We ran r²SCAN+SOC on monoclinic C7H9NOS (P2_1/c) and found that its spin splitting of the valence band is 0.00 meV, its VB spin-splitting coefficient α is 0.00 eV Å, its conduction band spin-splitting energy is 0.00 meV and its CB spin-splitting coefficient α is 0.00 eV Å.